Simulation summary

monoclinic niobium vanadium nitride (Nb2VN3) (space group Cm) | r2SCAN meta-GGA | lattice constant a: 12.00 Å | lattice constant b: 2.915 Å | lattice constant c: 7.416 Å | density: 7.719 g/cm³ | mean distance to the nearest neighbour: 2.132 Å | β of the conventional cell: 112.4 °
monoclinic C5H5BO4 (space group P21/c), (001) plane strained biaxially by +1.2% | r2SCAN+D3(BJ)-ATM | hole mass (harmonic mean over directions): 2.526 m_e | energy relative to the unstrained cell: 0.237 meV/atom | mean in-plane stress, positive in tension: 0.342 GPa
orthorhombic lead aluminum tin oxide (PbAl2SnO6) (space group Amm2) | HSE06 hybrid DFT | calculated smallest direct gap: 2.790 eV | median energy of the optical transitions: 8.877 eV
CuAu-type copper indium sulfide, (001) plane strained biaxially by +1.6% | GW (G0W0@HSE06) | onset of strong absorption (10 per μm): 2.293 eV | reflectance at 589 nm: 23.61 % | refractive index at 589 nm: 2.828 | extinction coefficient at 589 nm: 0.394 | refractive index at 193 nm: 2.561 | extinction coefficient at 193 nm: 1.545; vs lab value: unstrained CuInS2 (chalcopyrite, I-42d): refractive index 2.6